- AsSbS₃ in C2/m: r2SCAN+D3(BJ) atomic volume 24 Å³ per atom
- Mg₂Zn₅O₇ in R3m, neutral zinc vacancy (site 1 of 5), 42-atom simulation cell: GGA-PBE average outward relaxation of the first-neighbor shell around the defect 0.261 Å, maximum host-atom displacement 0.286 Å
- NiCu in P4/nmm: PET-OMat-S (machine-learned potential) heat of formation 0.0 eV/atom
- stishovite (SiO2) in P42/mnm, (101) surface, 11.3 Å film: GGA-PBEsol surface energy 2.2 J/m²; vs observed: SiO2 (amorphous, fused silica): mean surface energy = 0.3 J/m² (approximate, solid-vapour)
- nickel monosilicide (NiSi), (001) film, t ≈ 14 Å, outermost Ni atoms replaced with Co: GGA-PBEsol DOS within ~0.2 eV of EF 0.304 states/eV per atom
- CV2 in P-3m1, (10-10) surface, 9.9 Å film: GGA-PBEsol average distance from each atom to its closest neighbor 1.987 Å, film thickness (nucleus to nucleus) 8.559 Å, closest atom–atom distance 1.944 Å
- hexagonal Na3Sb in P63/mmc, (0001) surface, 4.8 Å film: GGA-PBE surface energy 0.3 J/m²
- ordered Zr₀.₅Ti₀.₅O₂ in Pmn2₁, (100) surface, t_film = 7.8 Å: SevenNet-l3i5 (machine-learned potential) surface energy 0.4 J/m²
- Ag₂ZnSnO₄ in C2/m, (010) surface, t_film = 8.0 Å: DFT-LDA (remark: doubtful: the k-points may have missed a band edge, or a crossing of bands) conduction band minimum below the vacuum level 5.6 eV
- GdLaO₃ in P3m1, (11-20) surface, t_film = 3.8 Å: GGA-PBEsol surface energy 1.0 J/m²
- rock-salt zirconium(IV) carbide in Fm-3m, (001) surface, t_film = 9.4 Å: DFT-LDA DOS within ~0.2 eV of EF 0.164 states/eV per atom
- InGaSSe in R3m, cadmium at the indium position, substituted fraction x = 1/7: PBE+D3(BJ) substitution energy 1.0 eV
- SnPbSTe in R3m, (11-20) surface, t_film = 8.8 Å: r2SCAN meta-GGA ionisation energy 4.6 eV
- Ti₂ZrRuO₈ in Immm: SevenNet-0 (machine-learned potential) isotropic shear modulus μ (Hill approximation) 70.80 GPa, isotropic Young's modulus in the Voigt–Reuss–Hill (VRH) scheme 190.2 GPa, ω_max(Γ) of the simulation cell 730.1 cm-1, alloy formation enthalpy from the Cmmm parent compounds TiRuO₄ and TiZrO₄ 9.658 meV per atom, Poisson's ratio (Voigt–Reuss–Hill average) 0.343, speed of sound (longitudinal, polycrystalline) 7.674 km s⁻¹
- CdHgSTe in P3m1, (11-20) surface, t_film = 4.4 Å: PW91 ionisation energy 5.5 eV
- Ge₂BiSbTe₅ in Cm: r2SCAN meta-GGA atomic volume 33 Å³ per atom